Computed values

| Formula | Symmetry | Case | Functional | Remark | Magnetic moment [μB/atom] |
|---|---|---|---|---|---|
| V2NiPd5 | I4/mmm | - | vdW-DF2 | - | 0.3 |
| FeRh2In | R-3m | +2% biaxial strain in the (0001) plane, other dimensions held | DFT-r2SCAN | not the ground state | 0.0 |
| Fe-In-Pb compound Fe6InPb5 | No. 44 | - | DFT-PBEsol | - | 1.0 |
| L12 TiCo3 | No. 221 | - | rSCAN | doubtful | 0.7 |